DFT results

## monoclinic Ba2CrF6 (space group P2_1/c, no. 14)
r2SCAN+U results
maximum integrated spin magnetization within an atomic sphere: 3.06 μ_B
energy by which the best altermagnetic configuration is favored over the best non-altermagnetic one: -0.3 meV per magnetic atom

## tetragonal MgPd4Zn2Sn (space group P4/mmm, no. 123)
r2SCAN results
Pd 4d PDOS at EF (states/eV/Pd atom): 0.21
Zn 3d PDOS at EF (states/eV/Zn atom): 0.006
Sn 5s PDOS at EF (states/eV/Sn atom): 0.095
Sn 5p PDOS at EF (states/eV/Sn atom): 0.47

## triclinic La2SiO4I2 (space group P-1, no. 2)
r2SCAN+rVV10 results
B0: 30 GPa

## orthorhombic Sr2CaBi2 (space group Ibam, no. 72)
HSE06 results
calculated energy band gap: 1.04 eV